Crystal, Space group, System, Theory, Density of states within about 0.4 eV of the Fermi energy [states/eV per atom], Spin polarization near the Fermi level [%], Total magnetic moment per cell [μB], Largest local magnetic moment (spin contribution) [μB]
tetragonal Au2Si2Sm, I4/mmm, "substitutional Ca impurity at the Sm site, substituted fraction x = 1/5", PBEsol, 1.418, 79.83, 22.77, 5.568